Computed values

| Crystal | Symmetry | Case | Method | Remark | Formation energy from the elements [eV/atom] | experiment |
|---|---|---|---|---|---|---|
| BaS6 | C2/c | - | SOGGA | - | -0.57 | - |
| SrLiAs | P63/mmc | - | vdW-DF-C09 | - | -1.15 | - |
| Ti4AlC2O | P-6m2 | - | PBEsol | - | -1.34 | - |
| HgCoS2 | R-3m | - | RPA@r²SCAN | doubtful: it includes the strain energy of another functional's geometry | -0.28 | - |
| YAu<sub>2</sub>Al | #225 | - | PBEsol | - | -0.76 | - |
| Ti<sub>2</sub>ZrCo<sub>3</sub> | #123 | - | PBEsol | - | -0.40 | - |
| NbCo<sub>2</sub> | #141 | - | PBEsol | - | -0.19 | NbCo2 (Fd-3m): formation enthalpy -13.7 kcal/mol (298 K) |
| WMoO6 | P3m1 | P3m1 order with 33% unlike pairs | HSE06 | - | -2.01 | - |